Computed values

TASK on r2SCAN geometries gives W_Ge-doped rutile-type GeO2 (P42/mnm) at 6.25% Ge-site occupancy (2.2×10^21 cm^-3) (periodic neutral doping, host r2SCAN lattice, site symmetry 2/m 2/m 2/m, without spin-orbit coupling) (remark: not checked against measurements; another form is close in energy, and other methods may prefer it) a calculated mean energy of the second-lowest majority-spin W d level in the gap (above the valence band edge) of 3.10 eV, a calculated bottom of the second-lowest majority-spin W d level in the gap (above the valence band edge) of 3.01 eV, a calculated top of the second-lowest majority-spin W d level in the gap (above the valence band edge) of 3.16 eV, a filling of the second-lowest majority-spin W d level in the gap of 100 % and a share on W of the second-lowest majority-spin W d level in the gap of 70 %.